r²SCAN predicts that LiMg2AlS4 (Pmn21) has an average volume per atom of 21.3 Å³/atom. r2SCAN+U gives FeAl3O6 (Pc) an average volume per atom of 8.9 Å³/atom. r2SCAN+rVV10 predicts that HoScO2Cl2 (P21/m) has an average volume per atom of 16.3 Å³/atom. r2SCAN+rVV10 predicts that GdBrF (R3m) has an average volume per atom of 21.6 Å³/atom.